Calculated properties

4-layer stack of GaS in AbbA BccB CaaC AbbA stacking, registry given bottom first, anions in caps
functional: r2SCAN+rVV10
spacing between the facing atomic planes of layers 1 and 2 (from the bottom): 3.185 Å
spacing between the facing atomic planes of layers 2 and 3 (from the bottom): 3.178 Å
spacing between the facing atomic planes of layers 3 and 4 (from the bottom): 3.185 Å

a 5-layer stack of MoS2 in AbA BcB CbC BaB AbA stacking, sites lettered from the bottom, anions in capitals
functional: DFT (LDA)
remark: not checked against measurements
spacing between the facing atomic planes of layers 1 and 2 (from the bottom): 2.894 Å
spacing between the facing atomic planes of layers 2 and 3 (from the bottom): 2.928 Å
spacing between the facing atomic planes of layers 3 and 4 (from the bottom): 2.898 Å
spacing between the facing atomic planes of layers 4 and 5 (from the bottom): 2.925 Å

5-layer stack of WS2 in AbA BcB CbC BcB AbA stacking, registry given bottom first, anions in caps
functional: DFT (LDA)
remark: not checked against measurements
spacing between the facing atomic planes of layers 1 and 2 (from the bottom): 2.941 Å
spacing between the facing atomic planes of layers 2 and 3 (from the bottom): 2.948 Å
spacing between the facing atomic planes of layers 3 and 4 (from the bottom): 2.948 Å
spacing between the facing atomic planes of layers 4 and 5 (from the bottom): 2.941 Å

5-layer stack of BN in Ab Ba Cb Bc Cb stacking, registry given bottom first, anions in caps
functional: r2SCAN+rVV10
spacing between the facing atomic planes of layers 1 and 2 (from the bottom): 3.289 Å
spacing between the facing atomic planes of layers 2 and 3 (from the bottom): 3.262 Å
spacing between the facing atomic planes of layers 3 and 4 (from the bottom): 3.269 Å
spacing between the facing atomic planes of layers 4 and 5 (from the bottom): 3.285 Å

three-layer MoSe2/WSe2/WSe2 vdW heterostack with MoSe2 at the bottom and stacking order AbA-CaC-AcA, stacking listed bottom to top, anions in uppercase, layers strained to a common in-plane lattice constant
functional: DFT (LDA)
remark: not checked against measurements
spacing between the facing atomic planes of layers 1 and 2 (from the bottom): 3.060 Å
spacing between the facing atomic planes of layers 2 and 3 (from the bottom): 3.068 Å

multilayer MoSe2 (N = 4 layers) in AbA/BcB/CaC/AbA registry, registry given bottom first, anions in caps
functional: rev-vdW-DF2
remark: not checked against measurements
spacing between the facing atomic planes of layers 1 and 2 (from the bottom): 3.154 Å
spacing between the facing atomic planes of layers 2 and 3 (from the bottom): 3.154 Å
spacing between the facing atomic planes of layers 3 and 4 (from the bottom): 3.154 Å

a stack of WS2, MoS2 and WS2 (bottom to top) in AbA BcB CaC stacking, sites lettered from the bottom, anions in capitals, strained to a common lattice
functional: optB86b-vdW
remark: not checked against measurements
spacing between the facing atomic planes of layers 1 and 2 (from the bottom): 3.052 Å
spacing between the facing atomic planes of layers 2 and 3 (from the bottom): 3.055 Å

3-layer stack of H-MoTe2 in AbA BcB AbA stacking, registry given bottom first, anions in caps
functional: DFT (LDA)
remark: not checked against measurements
spacing between the facing atomic planes of layers 1 and 2 (from the bottom): 3.332 Å
spacing between the facing atomic planes of layers 2 and 3 (from the bottom): 3.332 Å